DFT results

At the HSE level, Ge on Si's site next to Zn on Si's site in diamond cubic Si [Fd-3m] (charge -1, spin 1/2, about Cs symmetry, nucleus: Ge with 3 Si at 2.38 to 2.39 Å and 1 Zn at 2.55 Å, part of the defect and with the most spin) (remark: sensitive to the k-mesh) shows a net spin on the atom (in its Voronoi cell) of 0.316 electrons, a net s spin on the atom (in its PAW sphere) of 0.020 electrons, a net p spin on the atom (in its PAW sphere) of 0.176 electrons and a net d spin on the atom (in its PAW sphere) of 0.001 electrons.